DFT results

| crystal | symmetry | system | method | ionization energy [eV] |
|---|---|---|---|---|
| monoclinic Tl2Pb2Se3 (110) surface | #12 | 8.2 Å film | HSE06 | 4.92 |